Computed values

DFT-PBE run on TaWS4, freestanding sheet finished: theoretical band gap = 0.00 eV
DFT-PBE run on Mg2CdPAs (space group P3m1) finished: density = 4.170 g/cm³, mean distance to the nearest neighbour = 2.685 Å, lattice constant a = 4.247 Å, lattice constant c = 6.805 Å, mean distance from the Cd site to its 4 nearest neighbours = 2.687 Å
DFT-PBE run on AgCrSnS4 (space group P2/m) finished: magnetic moment = 0.42 μB per atom
DFT-r2SCAN run on ordered Mg0.75Zn0.25O (space group C2/m) finished: theoretical smallest direct gap = 4.470 eV
DFT-PBEsol run on In3AlN4 (space group Pc), +2% biaxial strain in the (001) plane finished: volume = 14.3 Å³ per atom
DFT-PBE run on Mg2AgBiO4 (space group Pmc21) finished: volume = 14.0 Å³ per atom
PET-OMat-S (machine-learned potential) run on CoNiB (space group Ima2), biaxial ε∥ = +1.6%, (001) plane finished: energy relative to the unstrained cell = 5.171 meV/atom, mean in-plane stress, positive in tension = 5.963 GPa
PBE+D3(BJ) run on W4Se7Te (space group P3m1), -3.6% biaxial strain in the (0001) plane finished: lowest optical phonon at the zone centre (negative if imaginary) = 19.13 cm⁻¹
DFT-PBEsol run on InGa5As6 (space group P3m1) finished: density = 5.356 g/cm³, mean distance to the nearest neighbour = 2.470 Å, lattice constant a = 4.039 Å, lattice constant c = 20.04 Å, mean distance from the As site to its 4 nearest neighbours = 2.485 Å
DFT-PBE run on M'-YTaO4 (space group P2/c), -1% uniaxial strain along [010] finished: longest distance from O to its first shell of neighbours = 2.000 Å, mean transverse strain = 0.208 %
DFT-PBEsol run on Sn2GeSiO8 (space group I-4) finished: static dielectric constant = 18.8
BKS (force field) run on stishovite (SiO2), uniaxial strain ε = -3% along [100] finished: energy relative to the unstrained cell = 11.33 meV/atom, uniaxial stress, positive in tension = -15.77 GPa
AM05 run on MoPb2 (space group P6222) finished: volume = 21.4 Å³ per atom
PET-OMat-S (machine-learned potential) run on ZrWN2 (space group Imm2) (remark: without LO-TO splitting) finished: highest zone-center phonon = 590 cm⁻¹
DFT-PBEsol run on KFe2As2 (space group I4/mmm) finished: density of states within about 0.2 eV of the Fermi level = 0.859 states/eV per atom, spin polarisation near the Fermi level = -65.74 %, largest spin moment on one atom = 0.880 μB
DFT-PBEsol run on VS2 (space group Pa-3) finished: volume = 15.9 Å³ per atom